{"compound": "clean (100)-oriented TiN surface", "system": "Al atom (bonded to H and 2 C, and to N of the surface) of intact adsorbed AlHMe2, areal coverage of 0.86 per square nanometer", "method": "r2SCAN+rVV10", "Al-H bond distance [Å]": 1.68, "Al-C bond distance [Å]": 1.98, "Al(adsorbate)-N(surface) bond distance [Å]": 1.92, "vertical offset Δz from the highest non-H atom of the pre-adsorption surface [Å]": 1.9}